First-principles data

Formula	Symmetry	Method	Remark	Result
Rb3Au4	Cmcm	r2SCAN+rVV10	-	formation enthalpy -0.3 eV per atom
Zn2W3O8	P213	r2SCAN+U	-	formation enthalpy -1.8 eV per atom
YbNiSi2	Cmcm	r2SCAN	-	calculated density 7.48 g/cm3; energy relative to the most stable decomposition products -31 meV/atom; cohesive energy per atom 4.77 eV per atom; total density of states (TDOS) at EF 0.59 per eV per atom
LiAlW2O8	Cm	r2SCAN+U	without LO-TO splitting	highest phonon wavenumber at q = 0 (without LO–TO splitting) 1008 cm⁻¹